Calculated properties

| crystal | functional | remark | adsorption energy from the free atom (negative if bound) [eV] |
|---|---|---|---|
| a single W adatom on Cu(100) with a quarter monolayer of Cl | RPBE | the same calculation in r2SCAN+rVV10 missed its lab check on metal adatoms; the adatom is metastable, as it's lower once it enters or rearranges the surface; functionals disagree on its spin; the added element's arrangement is assumed | -5.022 |
| a single Au adatom on Rh(111) | r2SCAN+rVV10 | this method missed its lab check on metal adatoms; the slab's magnetism may be an artefact | -3.466 |